Computed values

BaPt4Zn9 (I4/mcm) by r2SCAN -> optical reflectivity R at 450 nm 54 %, optical reflectivity R at 550 nm 64 %, optical reflectivity R at 633 nm 70 %, optical reflectivity R at 650 nm 70 %
Y4Ru2CuZn (R-3m) by r2SCAN -> E_form -0.34 eV atom⁻¹